Simulation summary

HgAsP [R3m] by HSE => theoretical band gap Eg 0.50 eV